DFT results

| formula | symmetry | case | functional | remark | result |
|---|---|---|---|---|---|
| MgCdZn$_{2}$O$_{4}$ | R3m | - | HSE06 | - | calculated minimum direct band gap 1.950 eV |
| β-MoSi2 | P6222 | -0.5% uniaxial strain along [11-20] | Hartree-Fock | - | calculated minimum direct band gap 5.950 eV |
| K5AgO2Te | P4/mmm | - | GW (G₀W₀@HSE06) | - | calculated minimum direct band gap 3.256 eV |
| GeSc4Se7 | P-3m1 | +2.25% uniaxial strain along [11-20], other dimensions held | MGGAC | - | calculated minimum direct band gap 1.881 eV |
| Pb$_{2}$Cd$_{4}$Se$_{3}$Te$_{3}$ | Cm | - | HSE06 | - | calculated minimum direct band gap 1.676 eV; hole effective mass m$_{h}$* harmonically averaged over directions 0.683 m₀ |
| SrLa$_{2}$SnO$_{6}$ | R$\bar{3}$ | lattice parameters set to CaLa$_{2}$SnO$_{6}$ values | WC | - | calculated minimum direct band gap 4.546 eV |
| CsICl$_{6}$ | R$\bar{3}$ | - | DD-RSH-CAM | - | calculated minimum direct band gap 4.500 eV; median ħω of optical transitions 6.899 eV |
| Be$_{2}$Ag$_{4}$SiGeSe$_{8}$ | Amm2 | - | MS1 | - | calculated minimum direct band gap 0.351 eV |
| LaInS$_{2}$ | R$\bar{3}$m | +3% (0001) biaxial strain | GW (G₀W₀@PBEsol) | - | calculated minimum direct band gap 2.392 eV |
| Al$_{4}$GaNP$_{4}$ | Imm2 | uniaxial [001] strain of +2%, laterally clamped | PBEsol | - | calculated minimum direct band gap 0.525 eV |
| CuAsSe | Pbcn | - | SOGGA11-X | - | calculated minimum direct band gap 2.213 eV |
| monoclinic NaHO | P2$_{1}$/m | - | HSE06 | - | calculated minimum direct band gap 4.615 eV; polycrystalline shear modulus in the Voigt-Reuss-Hill approximation 15.44 GPa; isotropic Young's modulus in the Voigt–Reuss–Hill (VRH) scheme 36.95 GPa; VRH Poisson's ratio 0.197; longitudinal sound speed in the polycrystalline material 4.513 km/s; polycrystalline transverse sound velocity 2.774 km/s |
| LiLaTi2O6 | R3 | - | AM05 | - | calculated minimum direct band gap 2.803 eV |
| Sr2Bi2O2Se3 | C2/m | - | HSE06 | - | calculated minimum direct band gap 1.803 eV |
| MgCdZnSnS$_{4}$ | I$\bar{4}$ | - | PBEsol | - | calculated minimum direct band gap 1.768 eV |
| C$_{3}$H$_{5}$N$_{9}$ | P$\bar{1}$ | -1.5% (001) biaxial strain | GW (G₀W₀@HSE06) | - | calculated minimum direct band gap 6.916 eV |
| Ba$_{3}$SnS$_{4}$ | P4/mmm | - | HSE06 | - | calculated minimum direct band gap 1.522 eV |
| Ruddlesden-Popper Ba2SnO4 | I4/mmm | +1% uniaxial strain along [110] | r²SCAN | - | calculated minimum direct band gap 3.718 eV |
| PbHg2S3 | P3m1 | - | DD-PBE0 | - | calculated minimum direct band gap 0.877 eV |
| Ca$_{5}$Bi$_{2}$OSe | P4/mmm | - | HSE06 | - | calculated minimum direct band gap 1.581 eV |
| C$_{18}$H$_{12}$N$_{4}$ | P$\bar{1}$ | - | non-SCC DFTB+LJ (tight binding) | - | calculated minimum direct band gap 2.146 eV |
| Se2I | C2/m | - | HSE06+D3(BJ) | - | calculated minimum direct band gap 1.492 eV |
| Pb$_{3}$SnZnTe$_{5}$ | R3m | - | HSE06 | doubtful: the gap is so narrow that the bands may be crossed or inverted | calculated minimum direct band gap 0.665 eV |
| Ca$_{2}$NbN$_{3}$ | C2/c | - | PBEsol | - | calculated minimum direct band gap 2.377 eV |